Simulation summary

* OSG network (SiCOH) of composition Si32C16O48H32 whose bridging units are 25% CH2, one Ar atom, at the limiting aperture of a single model cell, centered 1.65 Å from the closest atom of the undeformed glass, with a nearest contact of 2.33 Å from diffusant Ar to network H: r2SCAN on r2SCAN+rVV10 geometries (remark: not checked against measurements; the glass is a bond-switching model) permeation energy barrier ΔE_perm (top of the easiest pathway through the glass, with the free gas as zero) 0.51 eV, diffusion energy barrier ΔE_diff (top of the easiest pathway through the glass, with the lowest-energy site as zero) 0.59 eV